{"compound": "Ti₂SnO₆", "space_group": "#162", "system": "Oᵢ, at the chemical potential limit most favorable to the defect", "method": "r2SCAN with HSE06 band edges", "remark": "further charges may be stable", "formation energy ΔE_f with the Fermi level at the center of the bandgap [eV]": 3.68}
{"compound": "BaS₂", "space_group": "#15", "system": "Br_S, at the chemical potential limit most favorable to the defect", "method": "r2SCAN+rVV10 with HSE06 band edges", "formation energy ΔE_f with the Fermi level at the center of the bandgap [eV]": 1.42}